Computed values

crystal; space group; system; functional; remark; Zr-91 spin-dipolar hyperfine constant A_dip (A∥ = A_iso + 2A_dip) [MHz]
monoclinic zirconium dioxide; P21/c; carbon–nitrogen defect pair (CO–NO), charge 0, spin 1/2, on the O site with 4 Zr at a mean 2.21 Å and the O site with 3 Zr at a mean 2.09 Å, about C1 symmetry, nucleus: Zr with 6 O at 2.08 to 2.21 Å and 1 C at 2.46 Å, 3.04 Å from the atom with the most spin; PBEsol on HSE06 geometries; "this charge is never the stable one; the isotropic part lacks core polarization"; -9.58
monoclinic hafnia; P21/c; titanium–zirconium defect pair (TiHf–ZrHf), charge +1, spin 1/2, about C1 symmetry, nucleus: Zr with 7 O at 2.03 to 2.24 Å, part of the defect, 2.24 Å from the atom with the most spin; PBEsol on HSE06 geometries; "hardly checked against measurements for such a metal; the isotropic part lacks core polarization"; 0.20